{"compound": "In-Bi compound In4Bi", "space_group": "P-3m1", "system": "+1.6% [1-100] uniaxial strain", "method": "r2SCAN", "remark": "without LO-TO splitting", "highest zone-center phonon frequency [cm⁻¹]": 112}
{"compound": "ottemannite (Sn2S3)", "system": "+1.5% [010] uniaxial strain, lateral dimensions fixed", "method": "HSE06", "remark": "without LO-TO splitting", "highest zone-center phonon frequency [cm⁻¹]": 325}
{"compound": "SeICl", "space_group": "P1", "method": "rVV10", "remark": "without LO-TO splitting", "highest zone-center phonon frequency [cm⁻¹]": 313}
{"compound": "beryllium magnesium tin antimonide BeMgSn2Sb4", "space_group": "I-42m", "method": "PET-OMat-S+D3(BJ) (machine-learned potential)", "remark": "without LO-TO splitting", "highest zone-center phonon frequency [cm⁻¹]": 492}
{"compound": "titanium nitride Ti3N4", "space_group": "R-3m", "method": "BEEF-vdW", "remark": "without LO-TO splitting", "highest zone-center phonon frequency [cm⁻¹]": 680}
{"compound": "Sc-Ni-In compound ScNi2In", "space_group": "Fm-3m", "method": "PBEsol", "remark": "without LO-TO splitting", "highest zone-center phonon frequency [cm⁻¹]": 247}
{"compound": "Co-Ni-Ag compound CoNiAg4", "space_group": "P4/mmm", "method": "EAM (force field)", "remark": "without LO-TO splitting", "highest zone-center phonon frequency [cm⁻¹]": 219}
{"compound": "palladium tin antimonide PdSnSb2", "space_group": "Cmmm", "method": "HSE06", "remark": "without LO-TO splitting", "highest zone-center phonon frequency [cm⁻¹]": 187}